First-principles data

With r²SCAN+rVV10, we obtain for initially bare Ir(100), after adsorbing 10.2 S per nm² (1.18 nm² cell) (remark: from a provisional projection) a pre-modification mean ICOHP of the Ir-Ir back bonds that survive, at surface Ir that becomes bonded to 2 added S of -1.62 eV and a bond-averaged ICOHP for intact back bonds from surface Ir with 2 added S to neighboring Ir, after modification of -1.39 eV.